Calculations on Ba₂S₃ [I4₁md, No. 109] with r2SCAN+rVV10 and r2SCAN yield an elastic tensor component C11 of 73.1 GPa, an elastic tensor component C12 of 4.9 GPa, an elastic tensor component C13 of 31.6 GPa, an elastic tensor component C33 of 86.6 GPa, an elastic tensor component C44 of 12.5 GPa and an elastic tensor component C66 of 15.1 GPa.
With r²SCAN, we obtain for NaCu(SO₄)F [C2/c, No. 15] an ω_max of 1220 cm-1, a highest long-wavelength LO phonon frequency ω_LO of 1220 cm-1, a DOS-weighted average phonon frequency ω_av of 422 cm-1, a Debye temperature Θ_D based on the mean phonon frequency ⟨ω⟩ of 809 K, a widest phononic band gap of 307 cm-1 and an energy of zero-point lattice vibrations of 78.5 meV atom⁻¹.
With r2SCAN+U, we obtain for Mg₃ZnV₈O₁₆ [C2, No. 5] a mean phonon frequency ⟨ω⟩ for Mg atoms of 348 cm-1, a mean phonon frequency ⟨ω⟩ for Zn atoms of 189 cm-1, a mean phonon frequency ⟨ω⟩ for V atoms of 292 cm-1 and a mean phonon frequency ⟨ω⟩ for O atoms of 464 cm-1.
Calculations on CaTe₂O₅ [P2₁/c, No. 14] with r²SCAN yield a one-dimensional rms displacement of Ca atoms at 298 K of 0.109 Å, a one-dimensional rms displacement of Te atoms at 298 K of 0.102 Å and a one-dimensional rms displacement of O atoms at 298 K of 0.125 Å.
Calculations on Ca2LaTaO6 [Pc] with r²SCAN yield an elastic tensor component C46 of -5.4 GPa.
With r2SCAN+rVV10, we obtain for RaPH [R3m, No. 160] an average on-site force constant of Ra of 59 N/m, an average on-site force constant of P of 137 N/m and an average on-site force constant of H of 103 N/m.
Calculations on CB electrons in AgCN₄H₄ [P1̄, No. 2] with HSE06+SOC yield a highest power factor normalised by the relaxation time at 300 K of 11 ×10¹⁰ W/(m K² s), a highest power factor normalised by the relaxation time at 600 K of 23 ×10¹⁰ W/(m K² s) and a highest power factor normalised by the relaxation time at 900 K of 26 ×10¹⁰ W/(m K² s).
With HSE, we obtain for PrAsS [Pnma] a thermopower S (undoped, c direction, 300 K) of 35 μV K⁻¹, a thermopower S (undoped, c direction, 600 K) of 40 μV K⁻¹ and a thermopower S (undoped, c direction, 900 K) of 29 μV K⁻¹.
Calculations on La₃YFe₄O₁₂ [Pm, No. 6] with r2SCAN+U and HSE06 yield an ε_s of 29.5.
Calculations on MgFeF₆ [P1̄, No. 2] (at 300 K) with r2SCAN+U yield a κ_L of 4.5 W/(m·K), an isotope-pure lattice thermal conductivity (LTC) of 4.5 W/(m·K), a lattice contribution to the thermal conductivity with 100 nm grains of 3.8 W/(m·K), a thermal diffusivity α (lattice only) of 1.6 mm²/s, a volumetric specific heat at constant volume of 2.84 MJ/(m³ K) and a mode-heat-capacity-weighted average anharmonic linewidth as a percentage of frequency of 3.9.
With HSE, we obtain for double perovskite Sr₂InOsO₆ an electronic dielectric constant of 4.59, a n of 2.14, a n_max − n_min of 0.010, a sub-bandgap reflectance of 0.132 and an electronic polarizability α_e of 17.1 Å³ per formula unit.
Calculations on HoHSe [P6̄m2, No. 187] with r²SCAN yield a powder d_eff of 7.13 pm/V, a largest second-harmonic generation d coefficient for all-parallel polarisations of 10.3 pm/V and a Miller's ratio of 0.022 pm/V.